{"compound": "Li2TiN2 (11-20)", "space_group": "P-3m1, trigonal", "system": "film thickness 4.6 Å", "method": "PET-OMat-S (machine-learned potential)", "surface energy [J/m2]": 1.86}